DFT results

hexagonal La<sub>2</sub>O<sub>3</sub>, Y–H complex (Y<sub>La</sub>–H<sub>i</sub>), charge 0, spin 1/2, about Cs symmetry, nucleus: H with 6 O at 2.45 to 2.56 Å and 6 La at 2.72 to 2.77 Å, part of the defect and with the most spin by DFT-HSE06 (remark: this charge is never the stable one) -> isotropic ¹H hyperfine coupling a 1150 MHz, axial ¹H hyperfine coupling b (A∥ = a + 2b) 2.39 MHz, net spin on the atom (in its Voronoi cell) 0.651 electrons, net s spin on the atom (in its PAW sphere) 0.308 electrons